Formula, Symmetry, Theory, Remark, "Electron mean free path at 295 K, as ρλ over the phonon-limited resistivity (along a) [nm]", "Electron mean free path at 295 K, as ρλ over the phonon-limited resistivity (along c) [nm]", Current-weighted electron mean free path at 295 K (along a) [nm], Current-weighted electron mean free path at 295 K (along c) [nm]
YCu2Si2, I4/mmm, RPBE + Boltzmann transport, the same calculation in r2SCAN missed its lab check, 16.5, 13.7, 17.5, 14.5